DFT results

According to PBEsol on HSE06 geometries, the Sr_{Hf}–Cuᵢ center in monoclinic hafnia [P2₁/c] (charge 0, spin 1/2, about C1 symmetry, nucleus: Cu with 4 O at 1.90 to 1.93 Å and 2 Hf at 2.55 Å, part of the defect and with the most spin) (remark: not checked against measurements) has a quadrupole coupling eQVzz/h of ⁶³Cu of -11.7 MHz.